Task: estimate the r2SCAN+rVV10 result for substitutional Cl on the Te site (Cl_Te) (next to 3 Sc) in strontium scandium telluride SrSc2Te4 (P21/m, no. 11) (site fraction 1/16) (remark: doubtful).
Answer: total spin magnetic moment of the cell 0.111 μ_B and highest spin magnetic moment among all atomic sites 0.028 μ_B